Computed values

* ZnGeN2 (R-3m), -1% biaxial strain in the (0001) plane: PBE+U energy relative to the unstrained structure 3.170 meV per atom, mean in-plane stress (negative in compression) -5.437 GPa
* TiSiC2 (P-4m2, tetragonal), (110) in-plane biaxial strain of -3%: GGA-PBE energy relative to the unstrained structure 17.09 meV per atom, mean in-plane stress (negative in compression) -8.069 GPa
* zinc-blende AlAs (F-43m), +4.5% uniaxial strain along [001]: GGA-PBE energy relative to the unstrained structure 11.20 meV per atom, stress along the uniaxial loading direction (positive for tension) 3.534 GPa
* KF (Fm-3m), +3% biaxial strain in the (001) plane, other dimensions held: PET-OMat-S (machine-learned potential) energy relative to the unstrained structure 7.334 meV per atom, mean in-plane stress (negative in compression) 1.780 GPa
* rutile SnO2 (P4_2/mnm, tetragonal), +3% equibiaxial strain in (001), other strain components zero: revPBE+D3(BJ) energy relative to the unstrained structure 21.27 meV per atom, mean in-plane stress (negative in compression) 8.125 GPa
* zinc-blende ZnSe (F-43m), +2% biaxial strain in the (111) plane, other dimensions held: GGA-PBE energy relative to the unstrained structure 7.623 meV per atom, mean in-plane stress (negative in compression) 2.505 GPa
* hexagonal diamond Si (P63/mmc), +2.4% uniaxial strain along [11-20], other dimensions held: rSCAN energy relative to the unstrained structure 6.913 meV per atom, stress along the uniaxial loading direction (positive for tension) 4.517 GPa
* GaBAs2 (P-4m2, tetragonal), -2.4% [110] uniaxial strain: GGA-PBE energy relative to the unstrained structure 3.885 meV per atom, stress along the uniaxial loading direction (positive for tension) -2.737 GPa
* GaAs, +4.5% equibiaxial strain in (001), other strain components zero: GGA-PBEsol (remark: doubtful) energy relative to the unstrained structure 37.83 meV per atom, mean in-plane stress (negative in compression) 5.610 GPa
* ordered In0.5Al0.5P (P3m1, trigonal), (0001) in-plane biaxial strain of -1.6%: GFN1-xTB (tight binding) energy relative to the unstrained structure 5.418 meV per atom, mean in-plane stress (negative in compression) -2.330 GPa
* BaMg2Sb2 (P-3m1), +0.8% biaxial strain in the (0001) plane: PET-OMAD-S+D3(BJ) (machine-learned potential) energy relative to the unstrained structure 0.968 meV per atom, mean in-plane stress (negative in compression) 0.627 GPa
* β-SiC, +2% [001] uniaxial strain: GGA-PBE energy relative to the unstrained structure 4.224 meV per atom, stress along the uniaxial loading direction (positive for tension) 6.594 GPa
* macedonite (PbTiO3), (001) in-plane biaxial strain of -1.6%: PET-MAD-S 1.6 (machine-learned potential) energy relative to the unstrained structure 2.238 meV per atom, mean in-plane stress (negative in compression) -1.721 GPa
* alpha-Sn, (001) in-plane biaxial strain of +4.5%: PET-OMAD-S (machine-learned potential) energy relative to the unstrained structure 18.77 meV per atom, mean in-plane stress (negative in compression) 1.675 GPa
* NaNCO (R3m, rhombohedral), (0001) in-plane biaxial strain of -1.5%: MACE-MPA-0 (machine-learned potential) energy relative to the unstrained structure 0.875 meV per atom, mean in-plane stress (negative in compression) -0.639 GPa
* Zn2SeTe (P-4m2), -3.6% biaxial strain in the (001) plane, other dimensions held: Stillinger-Weber (force field) energy relative to the unstrained structure 42.62 meV per atom, mean in-plane stress (negative in compression) -8.245 GPa
* AlN, -0.75% [11-20] uniaxial strain: MEAM (force field) energy relative to the unstrained structure 0.352 meV per atom, stress along the uniaxial loading direction (positive for tension) -1.476 GPa
* BeTe (F-43m, cubic), (001) in-plane biaxial strain of +0.8%: PBEsol+D3 energy relative to the unstrained structure 0.842 meV per atom, mean in-plane stress (negative in compression) 0.815 GPa
* D022 TaAl3 (I4/mmm, tetragonal), (110) in-plane biaxial strain of -3.6%: PET-OMAD-S (machine-learned potential) energy relative to the unstrained structure 41.72 meV per atom, mean in-plane stress (negative in compression) -12.88 GPa
* AlH3 (R-3c), -1% biaxial strain in the (10-10) plane: MACE-MPA-0 (machine-learned potential) energy relative to the unstrained structure 0.701 meV per atom, mean in-plane stress (negative in compression) -1.272 GPa
* C (R-3m, rhombohedral), (0001) in-plane biaxial strain of -3%: rev-vdW-DF2 energy relative to the unstrained structure 67.86 meV per atom, mean in-plane stress (negative in compression) -42.41 GPa
* LiF, (111) in-plane biaxial strain of +1%: GGA-PBEsol energy relative to the unstrained structure 0.397 meV per atom, mean in-plane stress (negative in compression) 1.688 GPa
* tetragonal PtS, uniaxial [001] strain of +1%, laterally clamped: optB88-vdW energy relative to the unstrained structure 1.597 meV per atom, stress along the uniaxial loading direction (positive for tension) 2.830 GPa
* GaAlBAs3 (P3m1), +2% biaxial strain in the (11-20) plane: GGA-PBEsol energy relative to the unstrained structure 8.922 meV per atom, mean in-plane stress (negative in compression) 3.538 GPa